Task: estimate the r2SCAN meta-GGA result for a (11-20)-oriented surface of trigonal ordered Ga0.5Al1.5NP (P3m1, No. 156) (film thickness 5.2 Å).
Answer: electron affinity (EA) 3.94 eV

Q: What does r2SCAN meta-GGA give for Pd substituting for Au (site 1 of 2) in Au3Ag12Cu (P4/mmm) (1 in 6)?
A: The cell parameter a is 4.092 angstrom, the cell parameter along the c axis is 16.14 angstrom, the average of the 12 shortest interatomic distances from the doping site is 2.881 angstrom and the ΔV_atom/V_atom is -0.613 %.